one-shot HSE06 on r²SCAN+rVV10 orbitals and geometries gives a free-standing (111) film of 5 cation layers cut from non-polar orthorhombic (Pbcn) HfO2 (indexed on a 4.9 × 5.7 × 5.2 Å cell, with 2 H2O taken up on each face per 48 Å² cell) (remark: the same calculation in r2SCAN+rVV10 missed its lab check; the bare film is only metastable; it may have no barrier to the lower form; only metastable) a ΔE per adsorbed H2O with respect to the clean film (negative when adsorption is favored) of -1.665 eV.
PBEsol on HSE06 geometries predicts that a magnesium dopant on an aluminum site next to a zirconium dopant on an aluminum site in alpha-Al2O3 (charge -1, spin 1/2, about C1 symmetry, nucleus: Al with 6 O at 1.80 to 2.00 Å, 3.27 Å from the atom with the most spin) (remark: the isotropic part lacks core polarization) has an isotropic ²⁷Al HFCC of 17.3 MHz and a ²⁷Al dipolar hyperfine coupling b (A_∥ = a_iso + 2b) of 0.78 MHz.
LAK on r²SCAN geometries predicts that an O atom (bonded to 1 In and 2 Ga; 2.33 Å from the defect) at an O vacancy holding two H (charge +2; as one H on metal and a hydroxyl; the missing O was bonded to 2 In and 1 Ga; nearest metals Ga at 1.9 Å, In at 2.7 Å, Ga at 3.0 Å, Ga at 3.2 Å and In at 3.4 Å) in amorphous ternary oxide containing indium and gallium in a mole ratio of 1 to 2 (remark: such values missed their lab check; a learned potential made the glass) has an electric quadrupole coupling constant C_Q of the O-17 nucleus of 4.23 MHz.
r2SCAN gives La,H-codoped polar orthorhombic ZrO2 (Pca2₁) with La on 3.12% of cation sites and H on 1.56% of anion sites (stress-free, single Zr31LaO63H special quasirandom structure, collective polarization reversal through the Pbcm intermediate with oxygen crossing the cation planes) (remark: not checked against measurements) a switching barrier E_b of 140.6 meV per formula unit, a relative energy of the reversed state (initial state = 0, dopants not redistributed) of 0.0 meV per formula unit and a spontaneous polarization P_s (half the switched charge along c) of 67.4 μC cm⁻².
TASK predicts that a Si dangling bond with three O back-bonds plus an added S atom near the interface between SiO2 and Si(110) (4.3 Å into the a-SiO2 from interface 2) (remark: one site in one model; a lower structure may be missing; the same calculation in HSE06 missed its lab check) has a thermodynamic transition level ε(0/-1) relative to the Si valence band maximum of 0.12 eV.
r²SCAN+rVV10 predicts that a gain peak (mostly the antisymmetric C-H stretch of CH3 bonded to C) in the infrared difference spectrum (after less before, reacting groups only, field normal to the surface, 20 cm-1 line width) of the step AlMe2(OiPr) → AlMe(OiPr)* + Me* on bare Ru(0001) (1.0 nm² cell) (remark: not checked against measurements; the product may have lower forms) has a per-cell gain in infrared absorption intensity, given as that of one equally tall line of 2.7 km/mol.
RPBE on r²SCAN+rVV10 geometries predicts that Zr adatom on free-standing 1H-MoSe2 monolayer with a Mo monovacancy (remark: the same calculation in r2SCAN+rVV10 missed its lab check) has a depth of the deepest binding site below the free-atom energy (positive if bound) of 11.71 eV, a saddle-point energy for permeation relative to the free atom of -5.61 eV, a lowest-energy-site energy with respect to an adatom on the pristine monolayer of -9.82 eV and a ΔE_TS for passing through the sheet (ref. adatom on pristine sheet) of -3.72 eV.
PBEsol predicts that Ta impurity at the fcc Ir Σ9 (221)[1-10] symmetric tilt GB (solute coverage of 1.13 nm⁻²) (remark: the same calculation in r2SCAN missed its lab check) has a lowest segregation energy E_seg,min with respect to the most stable solute site in bulk Ir (negative if bound) of -0.26 eV.